| crystal | space group | case | functional | remark | result |
|---|---|---|---|---|---|
| [1-10] asymmetric tilt Σ3 (22-1)/(001) GB of Si (diamond structure) | - | - | r2SCAN meta-GGA | from thin grains and few k-points, so it can be tenths of an eV off; the two grains' band edges are offset, which narrows the gap | computed band gap 0.26 eV |
| cubic gallium arsenide | F-43m | triaxial tension, σ_1 = σ_2 = σ_3 | r2SCAN meta-GGA | on a k-mesh that may miss the band edges | computed band gap (at 0% mean linear strain) 0.91 eV; computed band gap (at 0.8% mean linear strain) 0.72 eV; computed band gap (at 2% mean linear strain) 0.44 eV; computed band gap (at 4% mean linear strain) 0.00 eV; computed band gap (at 6% mean linear strain) 0.00 eV; computed band gap (at 8% mean linear strain) 0.00 eV |
| Σ99 (557)[1-10] symmetric tilt grain boundary in diamond-cubic C | - | - | DFT (PBEsol) | from thin grains and few k-points, so it can be tenths of an eV off; a lower structure may exist; the cell has a built-in field | computed band gap 4.08 eV |
| aluminum nitride | P63mc | ordered alloy with scandium at a site fraction x = 1/2 on the aluminum sublattice, wurtzite, charge-neutral AlScN2 supercell, space group P3m1, Sc occupying entire (0001) planes, uniaxial tension along [0001], other stress components relaxed | HSE06 on r2SCAN geometries | on a coarse k-mesh that may miss the band edges | band gap (from the highest filled to the lowest empty level, so zero if the guest adds carriers, at r2SCAN's highest stress) 3.28 eV |
| the Σ29 (520)[001] symmetric tilt grain boundary in diamond-cubic Ge | - | - | HSE06 hybrid DFT | from thin grains and few k-points, so it can be tenths of an eV off; may depend on the cell's size | computed band gap 1.05 eV; highest occupied level relative to the bulk valence band maximum -0.24 eV; lowest empty level relative to the bulk conduction band minimum 0.09 eV |
| cubic indium phosphide | F-43m | uniaxial deformation normal to the (111) planes, Poisson effect suppressed | HSE06 on r2SCAN geometries | on a coarse k-mesh that may miss the band edges | band gap (at r2SCAN's highest stress) 0.30 eV |